DFT results

tetragonal Mg₂RuO₄ [P4₁22, #91] by DFT-r2SCAN -> hole effective mass in the ab plane 18 mₑ, hole effective mass along the c axis 3.0 mₑ